DFT results

r²SCAN gives HfGeO4 [I41/a] a κ_L along the highest-κ direction at 300 K (r2SCAN, BTE) of 13.82 W/m-K and an increase in κ_L from natural abundance to isotopically pure at 300 K in r2SCAN of 0.98 %.
r²SCAN+rVV10 predicts that monoclinic Cd3Te2Se [Cc, No. 9] has a κ_L along the highest-κ direction at 300 K (r2SCAN, BTE) of 3.63 W/m-K.
r²SCAN gives trigonal BaTlIO6 [P312, No. 149] a κ_L along the highest-κ direction at 300 K (r2SCAN, BTE) of 2.32 W/m-K.
r²SCAN predicts that orthorhombic In2SiO5 [Pnnm, No. 58] has a κ_L along the highest-κ direction at 300 K (r2SCAN, BTE) of 7.38 W/m-K.
r²SCAN predicts that MgBeS2 [I-42d] has a κ_L along the highest-κ direction at 300 K (r2SCAN, BTE) of 25.51 W/m-K.
r²SCAN+rVV10 gives CuPt-type GaInP2 a κ_L along the highest-κ direction at 300 K (r2SCAN, BTE) of 46.28 W/m-K.
r²SCAN gives orthorhombic TaCu2RbSe4 [Ama2, No. 40] a κ_L along the highest-κ direction at 300 K (r2SCAN, BTE) of 0.77 W/m-K.
r²SCAN gives monoclinic Mg6Se5S [C2/m, No. 12] a κ_L along the highest-κ direction at 300 K (r2SCAN, BTE) of 5.48 W/m-K.
r²SCAN+rVV10 gives orthorhombic MgSrBaP2 [Cmc21, No. 36] (temperature: 300) a κ_L along the highest-κ direction at 300 K (r2SCAN, BTE) of 4.37 W/m-K, a direction-averaged phonon thermal conductivity of the isotopically pure crystal at 300 K from the Boltzmann transport equation with r2SCAN of 3.31 W/m-K, a 4-phonon to total scattering rate ratio for heat-carrying modes (phonon BTE, r2SCAN, 300 K) of 4.1 %, a Λ at κ_cum/κ_L = 0.5 (r2SCAN phonon BTE, 300 K) of 44.0 nm, a lattice thermal conductivity κ_a at 300 K from r2SCAN BTE calculations of 4.37 W/m-K and a r2SCAN lattice thermal conductivity κ_L in the b direction at 300 K from the phonon Boltzmann equation of 2.38 W/m-K.
r²SCAN+rVV10 predicts that trigonal HfSeS [P3m1, No. 156] has a κ_L along the highest-κ direction at 300 K (r2SCAN, BTE) of 14.42 W/m-K.
r²SCAN+rVV10 predicts that rhombohedral Al4C3 [R-3m] has a κ_L along the highest-κ direction at 300 K (r2SCAN, BTE) of 29.50 W/m-K and an isotope effect P = κ_pure/κ_nat − 1 on the lattice thermal conductivity at 300 K in vdW-corrected r2SCAN of 0.18 %.
r²SCAN predicts that orthorhombic GaO [Imm2, No. 44] has a κ_L along the highest-κ direction at 300 K (r2SCAN, BTE) of 43.22 W/m-K.
r²SCAN gives monoclinic In2CdCu2S5 [Cm, No. 8] (temperature: 300) a κ_L along the highest-κ direction at 300 K (r2SCAN, BTE) of 6.61 W/m-K, a direction-averaged phonon thermal conductivity of the isotopically pure crystal at 300 K from the Boltzmann transport equation with r2SCAN of 6.03 W/m-K, a 4-phonon to total scattering rate ratio for heat-carrying modes (phonon BTE, r2SCAN, 300 K) of 21.3 %, a Λ at κ_cum/κ_L = 0.5 (r2SCAN phonon BTE, 300 K) of 150.1 nm, a lattice thermal conductivity κ_a at 300 K from r2SCAN BTE calculations of 5.84 W/m-K and a r2SCAN lattice thermal conductivity κ_L in the b direction at 300 K from the phonon Boltzmann equation of 6.61 W/m-K.
r²SCAN gives ilmenite-type NaNbO3 [R-3] a κ_L along the highest-κ direction at 300 K (r2SCAN, BTE) of 6.13 W/m-K.
r²SCAN predicts that zinc-blende GaP has a κ_L along the highest-κ direction at 300 K (r2SCAN, BTE) of 102.06 W/m-K.
r²SCAN predicts that orthorhombic Zn3MgO4 [Pmn21, No. 31] (temperature: 300, grain: 20) has a κ_L along the highest-κ direction at 300 K (r2SCAN, BTE) of 30.30 W/m-K, a direction-averaged phonon thermal conductivity of the isotopically pure crystal at 300 K from the Boltzmann transport equation with r2SCAN of 29.08 W/m-K, a 4-phonon to total scattering rate ratio for heat-carrying modes (phonon BTE, r2SCAN, 300 K) of 8.5 %, a Λ at κ_cum/κ_L = 0.5 (r2SCAN phonon BTE, 300 K) of 132.9 nm, a lattice thermal conductivity κ_a at 300 K from r2SCAN BTE calculations of 25.33 W/m-K and a r2SCAN lattice thermal conductivity κ_L in the b direction at 300 K from the phonon Boltzmann equation of 26.01 W/m-K.
r²SCAN predicts that trigonal HgMg2F6 [P-31m, No. 162] has a κ_L along the highest-κ direction at 300 K (r2SCAN, BTE) of 4.86 W/m-K.
r²SCAN predicts that rhombohedral Mg3TeO6 [R-3, No. 148] has a κ_L along the highest-κ direction at 300 K (r2SCAN, BTE) of 8.41 W/m-K.
r²SCAN predicts that orthorhombic GaMg2CuS4 [Pmn21, No. 31] (temperature: 300) has a κ_L along the highest-κ direction at 300 K (r2SCAN, BTE) of 5.83 W/m-K, a direction-averaged phonon thermal conductivity of the isotopically pure crystal at 300 K from the Boltzmann transport equation with r2SCAN of 5.60 W/m-K, a 4-phonon to total scattering rate ratio for heat-carrying modes (phonon BTE, r2SCAN, 300 K) of 12.0 %, a Λ at κ_cum/κ_L = 0.5 (r2SCAN phonon BTE, 300 K) of 110.8 nm, a lattice thermal conductivity κ_a at 300 K from r2SCAN BTE calculations of 5.78 W/m-K and a r2SCAN lattice thermal conductivity κ_L in the b direction at 300 K from the phonon Boltzmann equation of 5.06 W/m-K.
r²SCAN gives alpha-Ga4GeO8 [C2/m] a κ_L along the highest-κ direction at 300 K (r2SCAN, BTE) of 22.59 W/m-K.
r²SCAN predicts that MgAl2SiN4 [I-42m] has a κ_L along the highest-κ direction at 300 K (r2SCAN, BTE) of 125.55 W/m-K and an increase in κ_L from natural abundance to isotopically pure at 300 K in r2SCAN of 6.6 %.
r²SCAN+rVV10 predicts that tetragonal ThOTe [P4/nmm, No. 129] has a κ_L along the highest-κ direction at 300 K (r2SCAN, BTE) of 6.79 W/m-K.
r²SCAN predicts that orthorhombic ZrSrO3 [Pnma, No. 62] has a κ_L along the highest-κ direction at 300 K (r2SCAN, BTE) of 3.90 W/m-K.
r²SCAN+rVV10 predicts that monoclinic In2Cu2TeS3 [C2, No. 5] has a κ_L along the highest-κ direction at 300 K (r2SCAN, BTE) of 6.87 W/m-K.